{"formula": "bare Cu(100) slab", "case": "surface Cu atom (bonded to 8 Cu, and to O of the adsorbate; 0.1 Å above the adsorbate-free surface's top heavy atom) beside intact adsorbed acetic acid, adsorbed at a surface density of 0.99 × 10¹⁴ per cm²", "xc": "r2SCAN+rVV10", "Cu-Cu bond length (min) [Å]": 2.53, "Cu-Cu bond length (max) [Å]": 2.57, "length of the Cu-O bond to the adsorbed species [Å]": 2.06}